formula	theory	remark	E_TS − E_IS, with the adsorbed reactant as initial state [eV]	E_a,app (from the gas-phase reactant) [eV]
the reaction CH3C(CH3)NH* → CH3C(CH3)N* + H* on Al-terminated NiAl(100)	rev-vdW-DF2	this method missed its lab check	1.47	-1.02
AlCl₃* → AlCl₂* + Cl*, Al/Cu-terminated η2-CuAl(001), axes b < c < a	RPBE//rev-vdW-DF2	-	0.75	-0.66